Calculated properties

w-AlN, Zr_Al defect, charge -1, spin 1, about C3v symmetry, nucleus: Al with 4 N at 1.89 to 1.92 Å, 4.58 Å from the atom with the most spin | r2SCAN on HSE06 geometries | ²⁷Al quadrupolar coupling constant 2.69 MHz | spin-up minus spin-down electron count in the atom's Voronoi cell 0.012 electrons
reaction Ru(acac)2(CO)2* → Ru(acac)2(CO)* + CO* on Ru(10-15) precovered with 4.1 CH3 per nm², 1.69 nm² cell, acac: acetylacetonate | rev-vdW-DF2 (remark: this method missed its lab check on clean surfaces' barriers) | activation energy (E_a) relative to the adsorbed reactant state 0.29 eV
a-Al2O3 between two W(110) contacts (6.2 extra O/nm²), Al atom (bonded to 5 O at 1.81 to 1.94 Å; 2.3 Å from the defect's centre; 3.4 Å into the amorphous Al2O3 from the electrode's outer plane) at an O vacancy (3.8 Å into the amorphous Al2O3 from the electrode's outer plane) in a stack | LAK ΔSCF on r2SCAN geometries (remark: atoms' shifts narrowly missed their lab check; one small model of the interface; the stack has a lower, rebuilt form; includes a wider rearrangement of the stack; a lower structure may be missing; a final state screened by an electron from the metal, up to 1 eV under the poorly screened one; the oxide's binding energies are probably too high) | Al 2p XPS peak position in binding energy (E_F = 0, calibrated to one measured peak) 76.09 eV
amorphous mixed oxide of indium, gallium and zinc in the atomic proportions 1:1:2, H atom (of a hydroxyl; nearest O at 0.989 and 1.80 Å; its O has Zn at 2.10 Å (which has 4 O), Zn at 2.13 Å (4 O), In at 2.19 Å (5 O)) at interstitial H (charge -1; as a hydroxyl; nearest metals Zn at 2.5 Å, Zn at 2.6 Å, Ga at 2.7 Å, In at 2.9 Å and Zn at 3.0 Å) | LAK on r2SCAN geometries (remark: such values missed their lab check, which had only other elements; a learned potential made the glass; metals trap two of the electrons, and in HSE06 such forms are almost never as stable as charge +1; includes a lasting rearrangement of the glass) | ²H quadrupolar coupling constant (C_Q) 0.225 MHz | η_Q 0.02
reaction Ru(CH3C(O)CHC(CH2)O)(acac)(CO)2* → Ru(acac)(CO)2* + CH3C(O)CHC(CH2)O* on Al/Ru-terminated RuAl(110), acac: acetylacetonate | optB88-vdW//rev-vdW-DF2 (remark: the same calculation in rev-vdW-DF2 missed its lab check; the barrier may be far too high, as the path may not begin at the reactant's lowest pose) | activation energy (E_a) relative to the adsorbed reactant state 0.51 eV
a regular Si-Si bond near the interface of SiO2 on relaxed Si0.25Ge0.75(001), 0.7 Å into the Si0.25Ge0.75 from interface 2, total charge 0, reaction: Si-Si + NH3 → Si-NH2 + H-Si | r2SCAN (remark: one path at one site in one model; an end point may not be fully relaxed; not checked against measurements) | energy at the top of the minimum-energy path relative to the unreacted neutral site and isolated NH3 2.34 eV | energy of the reaction-path end point relative to the neutral site and NH3 at infinite separation 0.23 eV
non-crystalline SiOₓ of composition x = 1.75 (Si40O70 cell), one NH3 molecule, at one cell's bottleneck, in a ring of 8 Si and 8 O atoms, centred 2.12 Å from the nearest atom of the undisturbed glass, closest contact H to O 2.26 Å, at the transition state | r2SCAN+rVV10 (remark: the glass is a bond-switching model) | 7th highest harmonic vibrational wavenumber of the guest in the rigid glass 520 cm⁻¹ | 8th highest harmonic vibrational wavenumber of the guest in the rigid glass 430 cm⁻¹ | 9th highest harmonic vibrational wavenumber of the guest in the rigid glass 340 cm⁻¹ | 10th highest harmonic vibrational wavenumber of the guest in the rigid glass 220 cm⁻¹ | 11th highest harmonic vibrational wavenumber of the guest in the rigid glass 170 cm⁻¹
(V_O + 2F) defect near the interface of amorphous HfO2 with a WS2 monolayer, within non-crystalline HfO2, 1.1 Å from interface no. 1 | HSE06+D3(BJ) (remark: one site in one model) | total spin magnetic moment (q = 0) 0.00 μ_B